near-interface interstitial H atom in the pseudomorphic Al₀.₂₅Ga₀.₇₅As-on-GaAs(001) stack, 0.1 Å from interface 1 on the GaAs side, q = +1: bonded to 1 As and 1 Ga, q = -1: bonded to 1 Ga
functional: r²SCAN
remark: one site in one model; shallow levels aren't counted
q(EF = E_VBM), GaAs: 1 e
q (EF at GaAs CBM): -1 e

second transition state in the aqueous cleavage of the Ge-N bond of GeF3-NHGe(OH)3 (a cluster model of the oxidised surface of a nitride of Ge) by water, 3 further explicit waters, in pure water, associative path; at this point: H transfer
functional: ωB97M-V/SMD//B3LYP-D4
Wiberg bond index of the Ge–N bond to the leaving group: 0.82
intrinsic atomic orbital partial charge on the central germanium atom: 1.83 e
net atomic charge of the leaving N from IAO population analysis: -1.09 e

gas-phase abstraction from Ga(CH₃)₃ by atomic bromine to form Ga(CH₂)(CH₃)₂ and HBr
functional: transition-state theory with Eckart tunneling on ωB97M-V//ωB97X-D3(BJ)
remark: the pair may be trapped as a complex
base-10 logarithm of the high-pressure-limit probability of reaction per collision at 100 °C: -7.9
base-10 logarithm of the high-pressure-limit probability of reaction per collision at 200 °C: -6.5
base-10 logarithm of the high-pressure-limit probability of reaction per collision at 300 °C: -5.6
base-10 logarithm of the high-pressure-limit probability of reaction per collision at 400 °C: -4.9

unsaturated bond on a Si atom bonded to three O atoms, close to the interface of SiO₂ on Si₀.₇₅Ge₀.₂₅(001) strained to match Si, 3.6 Å into the amorphous SiO2 from interface 2, total charge 0, reaction: Si• + NH3 → Si-NH2 + H
functional: r²SCAN+rVV10
remark: one path at one site in one model; the bonds that change differ from those named; an end point may not be fully relaxed; the products have a lower arrangement; not checked against measurements
energy of the final state with respect to the neutral dangling bond plus free NH₃: -0.43 eV

AlI₃/Al-terminated θ-CuAl₂(001) with 2.2 acac nm⁻² preadsorbed, 1.83 nm² cell, acac: acetylacetonate
functional: r²SCAN+rVV10//rev-vdW-DF2
remark: the same calculation in rev-vdW-DF2 missed its lab check on clean surfaces; the layer rearranges into a higher form than its reference, and a lower one may exist; the layer has a lower arrangement that the search missed
Ead (negative = bound): -1.38 eV

a-InZnO (In:Zn = 2:1), 96 O atoms, quenched sample no. 3, free of defects
functional: r²SCAN with semicore states
remark: such values missed their lab check; a learned potential made the glass
mean absolute C_Q(¹⁷O) (all sites): 2.61 MHz
average absolute nuclear quadrupole coupling constant (C_Q) of ¹⁷O for the 23 sites with 3-fold metal coordination: 3.87 MHz
average absolute nuclear quadrupole coupling constant (C_Q) of ¹⁷O for the 72 sites with 4-fold metal coordination: 2.22 MHz

unpassivated clean GaP(110) surface, neutral Al atom on Ga's site, 1.25 nm² simulation cell
functional: rev-vdW-DF2//r²SCAN+rVV10
remark: r2SCAN+rVV10 missed its lab check
E_seg(6→surface), negative = favourable: 0.23 eV
E(layer 2) − E(layer 6): -0.02 eV
segregation energy from the sixth atomic layer to the third atomic layer, negative if favourable: 0.01 eV
layer-6-to-layer-4 segregation energy, negative values favour segregation: 0.00 eV

Ir (iridium) (Fm3̄m), interstitial C at the dislocation whose line lies at 60° to its 1/2⟨110⟩ Burgers vector, 1/2⟨110⟩(111) slip system, dislocation line along ⟨110⟩, one defect every 8.1 Å along the dislocation
functional: PBEsol
distance r from the core center, most stable site: 2.5 Å

TiSi (Pnma), interstitial H next to a vacancy of Ti
functional: r²SCAN + defect scattering theory
remark: not checked against measurements; only the initial slope, as a whole at.% may add far less
average residual resistivity per at.% over crystal directions, dilute limit: 97.9 μΩ cm per at.%
a-axis residual resistivity per atomic percent in the dilute limit: 107 μΩ cm per at.%
Δρ0,b/c in the dilute limit: 92.6 μΩ cm per at.%
c-axis residual resistivity per atomic percent in the dilute limit: 94.4 μΩ cm per at.%

W₂N (ditungsten nitride) (I4₁/amd), Co_N
functional: optB86b-vdW on r²SCAN geometries
remark: not checked against measurements; the host's order may not be its lowest
solution energy of Co relative to bulk Co and N₂: 4.00 eV

a-SiO₂ surface at a coverage of 4.1 OH/nm², band of the Si-O stretch of OH bonded to Si (the lower in wavenumber of 2 such; 2 modes per cell) at the reacting site after the step O-H* + SiMe3(OMe) → O-SiMe2(OMe)* + CH4, slab model with a cell area of 1.5 nm²
functional: rev-vdW-DF2
remark: one small patch, and a learned potential made the glass; the product may have lower forms
average bond length for the stretching mode: 1.634 Å

amorphous oxide with a metal composition of In:Ga:Zn = 3:1:2, Zn atom (bonded to 4 O; 3.67 Å from the defect) at an O vacancy with one H 4.4 Å away (charge -1; as H on metal; the missing O was bonded to 3 In; the metals nearest to the vacant site are In at 1.5 Å, In at 2.2 Å, Ga at 2.5 Å, In at 2.7 Å and In at 3.5 Å)
functional: HSE06 on r²SCAN geometries
remark: such values missed their lab check; a learned potential made the glass; it may ionize in a larger cell; metals trap two of the electrons, and in HSE06 such forms are almost never as stable as charge +1; includes a lasting rearrangement of the glass
C_Q (e²qQ/h) of ⁶⁷Zn: -12.8 MHz